Calculated properties

When a Ta5Ge3(101) (I4/mcm)/Hf2S(10-10) (P6_3/mmc) stack is calculated with r2SCAN+rVV10, the work of separation is 2.93 J/m², the shortest distance across is 2.40 Å and the contact potential is -0.272 eV.
When an Ag3Sn(001) (Pmmn)/RhSi(100) (P2_13) stack is calculated with r2SCAN+rVV10, the work of separation is 1.86 J/m², the shortest distance across is 2.59 Å and the contact potential is -0.215 eV.